With rev-vdW-DF2, we obtain for the band of the bend of OH bonded to Hf and Si (one mode per cell) at the reacting site after the step In-O-H* + HfCl4 → In-O-HfCl3* + HCl (earlier: InMe3 binds at O-H and loses Me as CH4, then H2O replaces the grafted group's Me with OH, releasing CH4 (twice)) on α-cristobalite SiO2(101) with 4.9 single silanols per nm² (1.6 nm² cell) (remark: not checked against measurements; the product may have lower forms) an infrared intensity (per cell, field normal to the surface) of 78 km/mol.